Formula & Symmetry & Case & Functional & Remark & Result \\
\hline
alpha-CTa$_{2}$ & P$\bar{3}$m1 & neutral C monovacancy, C-rich limit, 27-atom supercell & SevenNet-l3i5 (machine-learned potential) & - & formation energy 2.33 eV \\
Ge1 O4 Si1 & Cmmm & Ag dopant on a Si site, 1-in-8 doping, with -1.5% equibiaxial strain parallel to (001), a {001} plane of the underlying tetragonal lattice & GGA-PBEsol & - & net spin moment of the cell 1 μB; largest spin moment on one atom 0.309 μB \\
Al1 As1 Ga1 P1 & Pmc2$_{1}$ & (010) surface, 13.6 Å thick film & GGA-PBE & - & calculated band gap 1.05 eV \\
Sr2Ag2AsPb & P-6m2 & (11-20) surface, 7.1 Å film & PBE+D3(BJ) & - & surface energy 0.95 J/m² \\
MnP & - & (100) film, about 8 Å thick, with As for the outermost P & LDA & - & density of states within about 0.2 eV of the Fermi level 0.730 states/eV per atom; spin polarisation near the Fermi level -4.18 %; largest spin moment on one atom 2.844 μB \\
Bi2SSeTe & R3m & - & r2SCAN+rVV10 & doubtful: it includes the strain energy of another functional's geometry & formation energy -0.41 eV per atom \\
Al3 Ni1 Pt1 & P3m1 & (11$\bar{2}$0) surface, 4.1 Å thick film & LDA & doubtful: it includes the strain energy of another functional's geometry & surface energy 1.79 J/m² \\
bcc indium & - & (111) surface, 9.9 Å thick film & GGA-PBE & doubtful & density of states within about 0.2 eV of the Fermi level 0.376 states/eV per atom \\